First-principles data

Rb2NaRhF6 [Fm-3m], (110)-oriented surface, 6.0 Å film by r²SCAN => electron affinity 2.87 eV
Y4ScSb5 [I4/m], (100)-oriented surface, 4.8 Å film by PBEsol => electron affinity 4.10 eV
MgPb2S3 [Immm], (100)-oriented surface, 7.9 Å film by r²SCAN => electron affinity 2.84 eV
Cd2HgS2Se [Imm2], (010) surface, 8.4 Å film by PBEsol => electron affinity 4.55 eV